{"compound": "Mg2SnO4", "space_group": "C2/m", "method": "DFT-r2SCAN", "ρ [g/cm³]": 4.805, "avg. NN distance r_NN [angstrom]": 1.971, "a [angstrom]": 10.81, "unit-cell edge length b [angstrom]": 3.169, "lattice parameter c [angstrom]": 5.133, "β (conventional cell) [degrees]": 114.6, "experiment": "Mg2SnO4 (Fd-3m): density 4.74 g/cm³"}